{"formula": "Si2Cl6 on Si-terminated NiSi2(111) with 1.7 preadsorbed PF3 per nm²", "case": "supercell area of 1.15 nm²", "xc": "r²SCAN+rVV10//rev-vdW-DF2", "remark": "the same calculation in rev-vdW-DF2 missed its lab check on clean surfaces", "E_ads (negative if bound) [eV]": -0.60, "change in adsorbate binding energy from the clean surface (positive = weakened, negative = strengthened) [eV]": -0.09}
{"formula": "the third transition state in the aqueous cleavage of the Ge-Ge bond of Ge(GeH3)(OH)F-GeH3 (a cluster model of germanium) by OH⁻", "case": "3 further explicit waters, etchant at 1 mol/L, associative path; at this point: H transfer", "xc": "B3LYP-D4/C-PCM", "Ge–Ge(leaving group) distance [Å]": 4.115, "imaginary frequency (absolute value) [cm⁻¹]": 1406}
{"formula": "amorphous indium gallium zinc oxide (In:Ga:Zn = 2:1:2 in atomic ratio) with interstitial fluorine", "case": "averaged across sites", "xc": "HSE06 (relaxed in HSE06)", "remark": "a learned potential made the glass; not checked against measurements; a lower hop is often missed; one hop doesn't show how mobile it is", "lowest single-hop migration barrier of F, charge -1 [eV]": 0.77}
{"formula": "H/Si(110) (initially one H atop each surface Si) with 2.4 × 10¹⁴ cm⁻² of added HCl", "case": "recoil ejection of Cl from the surface, Cl coordinated to 1 Si of the surface and sitting 1.01 Å below the top atom, one run after a 9.322 eV kick straight out along the normal, lateral cell area 1.25 nm², 0 K", "xc": "r²SCAN molecular dynamics", "chlorine height increase Δh at 61.87 fs [Å]": 3.57, "chlorine height increase Δh at 74.31 fs [Å]": 4.04, "chlorine height increase Δh at 89.17 fs [Å]": 4.53, "chlorine height increase Δh at 106.77 fs [Å]": 5.03, "chlorine height increase Δh at 126.57 fs [Å]": 5.55}
{"formula": "elementary step AlI3* → AlI2* + I* on the Al termination of Al3Ti(110) at 8.6 nm⁻² Br precoverage", "case": "supercell area of 1.4 nm²", "xc": "RPBE//rev-vdW-DF2", "remark": "the layer has a lower arrangement that the search missed; the surface itself rearranges; counts from the reactant's rearranged layer; the top may be too high, as its layer is in a higher form than the reactant's; may include a further rebuilding of the surface; it binds differently on the clean surface", "ΔETS relative to the clean surface (gas-phase reference for both) [eV]": 3.33}
{"formula": "I-substituted CdTe (F-43m, 3.12% I occupancy on the Te site, 4.5×10²⁰ cm⁻³)", "case": "ordered neutral dopants, r2SCAN+rVV10 lattice parameters of the pristine host, spin-orbit coupling neglected", "xc": "r²SCAN", "remark": "not checked against measurements", "number of free electrons per dopant atom": 1}
{"formula": "amorphous Ta2O5", "case": "reaction Ta-O + HBr → Ta-Br + H-O of one molecule with one Ta-O bond, at one 1.93 Å bond picked as typical, with the attacked Ta bonded to 5 O, and the leaving O to 2 Ta at an angle of 135° to the bond, before the molecule comes", "xc": "r²SCAN+rVV10", "remark": "a learned potential made the glass", "net Bader charge of the tantalum atom under attack [e]": 2.91, "Bader charge on the leaving O atom [e]": -1.18}
{"formula": "hydroxylated monoclinic HfO2(-111), with 2.3 terminal OH and 2.3 bridging OH per nm²", "case": "N atom (bonded to H and 2 C, and to Hf of the surface; donating an H bond to O) of intact adsorbed HNEt2, coverage 0.76 per nm²", "xc": "PBEsol ΔSCF on r²SCAN+rVV10 geometries", "remark": "not checked against measurements", "core-level N 1s binding-energy shift (relative to N bonded to H and 2 C in gaseous HNEt2) [eV]": -0.17}
{"formula": "amorphous In-Ga oxide (In:Ga = 1:2)", "case": "O atom (neighbours Ga at 1.80 Å (which has 4 O), Ga at 1.86 Å (5 O), In at 2.33 Å (6 O); 2.6 Å from the defect) at an O vacancy (charge 0; the missing O was bonded to 3 Ga; nearest metals Ga at 1.6 Å, Ga at 2.0 Å, Ga at 2.1 Å, In at 3.3 Å and Ga at 3.4 Å), 1 eV broadening, energy scale calibrated to ZnO's measured peak", "xc": "r²SCAN with a full core hole", "remark": "not checked against measurements; a learned potential made the glass; includes a lasting rearrangement of the glass", "maximum cross-section σ_max of the 1st of 2 O K-edge absorption peaks [Mb]": 0.88, "σ_peak (O K-edge, 2nd of 2 peaks) [Mb]": 0.82}
{"formula": "fourth transition state in the aqueous cleavage of the B-O bond of B(OH)2-OSi(OH)3 (a cluster model of borosilicate glass) by water", "case": "2 further explicit waters, in pure water, associative path; at this point: B-O breaks and H transfer", "xc": "ωB97M-V/SMD//B3LYP-D4", "B-O WBO (bond to leaving group)": 0.55, "IAO net charge q(B) of the central atom [e]": 0.90, "partial charge on the leaving oxygen from intrinsic atomic orbital analysis [e]": -0.86}
{"formula": "SiH2I2 adsorbed on the I-precovered (5.1 nm⁻²), Co/Si-terminated CoSi(100) surface", "case": "supercell area of 1.17 nm²", "xc": "RPBE//rev-vdW-DF2", "remark": "the same calculation in rev-vdW-DF2 missed its lab check on clean surfaces; it may split as it lands; an adsorbate has partly split; an adsorbed state may be short-lived; the search may have missed a lower arrangement of the layer; it binds differently on the clean surface", "change in adsorbate binding energy from the clean surface (positive = weakened, negative = strengthened) [eV]": 1.46}
{"formula": "cobalt", "sg": "Fm-3m", "case": "interstitial-interstitial H–O complex, supercell size: 108 sites", "xc": "PBEsol on rescaled r²SCAN geometries", "remark": "not checked against measurements", "binding energy Eb in the most energetically favorable arrangement identified (positive values indicate attraction) [eV]": -0.010}